formula, symmetry, functional, energy offset between the first and second valence bands [eV]
Fr2KSbI6, "Fm-3m, No. 225", r2SCAN+rVV10, 0.20
Cs5BiO, "Immm, No. 71", r2SCAN+rVV10, 0.15